DFT results

formula & space group & theory & result \\
\hline
Cr$_{2}$FeRhN & #25 & r2SCAN & closest Cr–N contact distance 1.94 Å; closest Fe–N contact distance 1.95 Å; closest Fe–Rh contact distance 2.64 Å \\
Rb2NpBr4Cl2 & C2/m & r²SCAN+U & closest Np–Cl contact distance 2.59 Å; closest Np–Br contact distance 2.78 Å; closest Rb–Cl contact distance 3.37 Å \\